At the RPBE//r2SCAN+rVV10 level, a neutral O atom on P's site in clean InP(001)-2×4 with mixed dimers (2.77 nm² cell) (remark: r2SCAN+rVV10 missed its lab check; includes a rearrangement of the surface) shows an E_seg(L7→L1), negative for favourable segregation of -0.43 eV.